{"compound": "BeCd7S6Se2", "space_group": "P3m1", "system": "(11-20) biaxial strain, ε = +2%", "method": "TASK", "harmonic mean of the directional hole effective masses [m_e]": 0.563}